First-principles data

Formula	Symmetry	System	Functional	Average volume per atom [Å³/atom]
PtNi6	C2/m	spins alternating (010) planes	PBEsol	11.1
Ba2RuTaO6	P4/mmm, no. 123	(001) biaxial strain, ε = +3%	PET-OMat-S (machine-learned potential)	14.4
Mo2SSe3	P-3m1, no. 164	-	PBE+D3(BJ)	19.1
In2Ga2SSe3	P3m1, no. 156	(0001) biaxial strain, ε = -0.5%	PBE+D3(BJ)	25.8